DFT results

Calculations on the step from cyclo[CCCH2CH2CHCHCH2CH2]* and O* (initial state) to cyclo[CCCH2CH2CCHCH2CH2]* and OH* (final state) on the Ir(100) facet with harmonic transition-state theory on RPBE//rev-vdW-DF2 yield a log10 of the forward rate constant in s⁻¹ (200 °C, per site at unit coverages) of 2.2, a log10 of the forward rate constant in s⁻¹ (300 °C, per site at unit coverages) of 4.1, a log10 of the forward rate constant in s⁻¹ (400 °C, per site at unit coverages) of 5.4 and a log10 of the backward rate constant in s⁻¹ (300 °C, per site at unit coverages) of -0.2. With PBEsol on HSE06 geometries, we obtain for a Ta–Sc defect pair (Ta_Hf–Sc_Hf) in monoclinic HfO2 (P21/c) (charge +1, spin 1/2, about C1 symmetry, nucleus: O with 2 Hf at 2.14 to 2.24 Å and 1 Sc at 2.19 Å, with the most spin) an isotropic ¹⁷O hyperfine coupling a of -17.8 MHz, an axial ¹⁷O hyperfine coupling b (A∥ = a + 2b) of -71.6 MHz, a quadrupole coupling eQVzz/h of ¹⁷O of -7.67 MHz and a net spin on the atom (in its Voronoi cell) of 0.492 electrons. With PBE0-D3(BJ)//ωB97X-D3(BJ), we obtain for the gas-phase dissociation Co(CO)2(NO)(NCMe) → Co(CO)2(NCMe) + NO (NCMe: acetonitrile) (remark: not checked against measurements) a bond dissociation energy at 0 K of 1.63 eV. With DFT (r2SCAN), we obtain for Al (fcc) sigma-3 (111)[1-10] symmetric tilt grain boundary containing Ni (substituting for Al in the grain-boundary plane, one solute per 0.83 nm² of GB area) (remark: this method missed its lab check; may depend on the cell's size) a segregation energy from a substitutional site in bulk Al (negative if bound) of 0.00 eV. With DFT-PBEsol, we obtain for a 2-atom Nb cluster on α-cristobalite SiO2(101) with 4.9 single silanols per nm² (lowest form found, unreacted with the surface) (remark: the same calculation in r2SCAN+rVV10 missed its lab check; rests on an intact structure that is metastable against reacting with the surface; the program warned about an electronic state; a cluster reacted with the surface in this method) a binding energy per atom against free atoms (positive if bound) of 3.49 eV. Calculations on Cr on Si's site in 3C-SiC (F-43m) (charge +1, 1 unpaired electron) with DFT (r2SCAN) yield a displacement of Cr from the lattice site of 0.00 Å. Calculations on the removal of one surface atom as GeO(g) on initially bare Si0.5Ge0.5(100)-p(2×2) with buckled dimers after adsorption of 19.6 O per nm² (lateral cell area of 1.23 nm²) with RPBE//r2SCAN+rVV10 (remark: not checked against measurements; a rebuilt layer, which a real surface needn't reach; an upper bound; one random arrangement of the alloy) yield a removal energy (at the easiest site found, with any ligands taken from the surface) of 2.58 eV. With LAK on r2SCAN geometries, we obtain for an In atom (bonded to 6 O; 3.09 Å from the defect) at interstitial H (charge +1; as a hydroxyl; nearest metals Ga at 2.4 Å, In at 2.6 Å, In at 2.7 Å, In at 2.9 Å and In at 3.1 Å) in amorphous indium-gallium oxide (3:1 In:Ga) (remark: such values missed their lab check, which had only other elements; a learned potential made the glass) a quadrupole coupling C_Q of ¹¹⁵In of -162 MHz. With PBEsol on HSE06 geometries, we obtain for Ga on As's site next to O on As's site in zinc-blende GaAs (F-43m) (charge 0, spin 1/2, about C1 symmetry, nucleus: Ga with 3 As at 2.44 to 2.49 Å and 1 Ga at 2.50 Å, 2.5 Å from the atom with the most spin) (remark: the isotropic part lacks core polarization) an isotropic ⁶⁹Ga hyperfine coupling a of 373 MHz and an axial ⁶⁹Ga hyperfine coupling b (A∥ = a + 2b) of 44.5 MHz. With rev-vdW-DF2, we obtain for the band of the antisymmetric C-H stretch of CH3 bonded to Ru (2 modes per cell) at the reacting site after the step Pt(MeCp)Me3 → Pt(MeCp)Me2* + Me* on Ru(0001), with a quarter layer of O in hcp hollows (2×2) (lateral cell size 1.0 nm²) (remark: the product may have lower forms) a mean length of the stretching bonds of 1.102 Å. Calculations on an O atom (bonded to 1 In, 1 Ga and 1 Zn; 2.64 Å from the defect) at an O vacancy with one H 4.1 Å away (charge +1; as H on metal; the missing O was bonded to 2 Ga and 1 Zn; the metals nearest to the vacant site are Zn at 2.0 Å, Ga at 2.5 Å, Ga at 3.3 Å, In at 3.6 Å and In at 3.7 Å) in amorphous InGaZnO4 of low density (4.75 g/cm³) with LAK on r2SCAN geometries (remark: such values missed their lab check; a learned potential made the glass; includes a lasting rearrangement of the glass) yield a quadrupole coupling C_Q of ¹⁷O of 5.03 MHz. Calculations on the TiN/o-Hf0.5Zr0.5O2/TiN stack in short circuit ((001)-oriented Pca2_1 film, Ti-terminated (111) electrodes) (8 cation planes, ordered alloy model, TiN in the rock-salt structure strained to fit the film, abrupt interfaces with a single polar domain, P counted from cubic fluorite, top-interface first electrode plane with its metal swapped for W, polarized toward the top interface) with HSE06 band edges on the r2SCAN+rVV10 line-up (remark: this method missed its lab check) yield an electron barrier (interface that the polarization points away from) of 1.39 eV, an electron barrier (interface that the polarization points toward) of 2.02 eV, a hole barrier (interface that the polarization points away from) of 4.38 eV and a hole barrier (interface that the polarization points toward) of 3.75 eV.